Computed values

We ran HSE12+SOC on a slab model of the (001) surface of Y5Ir2 (~7 Å thick, outermost Ir replaced by Co) and found that its density of states within about 0.2 eV of the Fermi level is 0.667 states/eV per atom.
When the (001) surface of CoSe2 (space group Fd-3m) (11.9 Å film) is calculated with r²SCAN, the density of states within about 0.2 eV of the Fermi level is 0.652 states/eV per atom.